Computed values

| compound | space group | system | method | result |
|---|---|---|---|---|
| Ag | Fm-3m, cubic | point defect Fe<sub>Ag</sub>, x_Fe = 12.5% | PBE | net spin magnetic moment per cell 3.131 μB; maximum spin magnetic moment on a single atom 3.123 μB |
| Ba<sub>3</sub>N | P-31m, trigonal | - | r²SCAN | unit cell dimension a 7.758 angstrom; c-axis lattice parameter 7.029 angstrom |